reaction Ru(EtCp)(dmpd)(g) + 25 H2O(g) → Ru(s) + 11 CO2(g) + 3 CO(g) + 35 H2(g), dmpd: 2,4-dimethylpentadienyl | ωB97M(2) with measured sublimation enthalpies (remark: the same calculation in ωB97M-V missed its lab check) | enthalpy change of the reaction at 298 K 13.32 eV
reaction Ni(CH2CHCH2)2(g) + 2 SiH3N(CH3)2(g) → NiSi2(s) + CH3CHCH2(g) + 2 HN(CH3)2(g) + CH2CCH2(g) + 2 H2(g) | ωB97M-V with measured sublimation enthalpies and rev-vdW-DF2's formation energy of the solid (remark: this method missed its lab check) | enthalpy change of the reaction at 298 K -1.20 eV
reaction W(CO)6(g) + 2 (CH3)3CNH2(g) → W(s) + 11/4 CH3C(CH2)CH3(g) + 3 CO2(g) + N2(g) | CCSD(T) with measured sublimation enthalpies | enthalpy change of the reaction at 298 K -0.33 eV